compound; system; theory; remark; harmonic frequency [1/cm]
α-cristobalite SiO2(101) surface with 4.9 single silanol groups per nm²; loss peak (mostly the O-H stretch of OH bonded to Si and Zr) in the infrared difference spectrum (after less before, reacting groups only, field normal to the surface, 20 cm-1 line width) of the step Zr-O-H* + Hf(NMe2)4 → Zr-O-Hf(NMe2)3* + HNMe2 (earlier: ZrCl4 binds at O-H and loses Cl as HCl, then H2O replaces the grafted group's Cl with OH, releasing HCl (three times)), 1.6 nm² supercell; r²SCAN+rVV10; "such values missed their lab check in r2SCAN+rVV10; the product may have lower forms"; 3702
(0001)-oriented β-Si3N4 with 6.0 NH2 and 6.0 NH surface species per nm²; "band of the antisymmetric Si-C stretch of CH3 bonded to Si (mixed with the rock of CH3 bonded to Si; skeletal bend at Si bonded to two C and two N; the higher in wavenumber of 2 such; one mode per cell) at the reacting site after the step N-H* + SiMe3(NMe2) → N-SiMe2(NMe2)* + CH4, 1.5 nm² supercell"; GGA-PBEsol; "such values missed their lab check in r2SCAN+rVV10; the product may have lower forms"; 762